Calculated properties

Within r2SCAN, PdSnAs (P2_1/c, #14) is found to have a stiffness matrix element C44 of 70.3 GPa, a stiffness matrix element C55 of 68.1 GPa, a stiffness matrix element C66 of 25.9 GPa, a stiffness matrix element C15 of 3.7 GPa, a stiffness matrix element C25 of -0.4 GPa and a stiffness matrix element C35 of -4.1 GPa.
Within r²SCAN+rVV10, Ag3Cd2Cl8 (C2/m, #12) is found to have a net magnetic moment μ of 0.00 μB/atom.
Cr(HSeO3)(SeO3)·2H2O (Pc, #7) was studied in r²SCAN+U+rVV10, where its Cr 3d electron count per atom (filled states) equals 4.0, its occupied Cr 3d band center relative to the valence band maximum equals -2.30 eV, its H 1s electron count per atom (filled states) equals 0.4, its occupied H 1s band center relative to the valence band maximum equals -7.84 eV, its Se 4p electron count per atom (filled states) equals 2.1 and its occupied Se 4p band center relative to the valence band maximum equals -5.47 eV.
BiCd2O2(AsO4) (Cmc2_1, #36) was studied in r2SCAN, where its m*_DOS (electrons) equals 1.2 m_e, its effective conduction band density of states (300 K) equals 3.1e+19 per cm³, its CB1–CB2 separation equals 1.22 eV, its mh* equals 4.2 m_e, its valence band DOS mass equals 7.8 m_e and its hole effective density of states (Nv) at room temperature equals 5.4e+20 per cm³.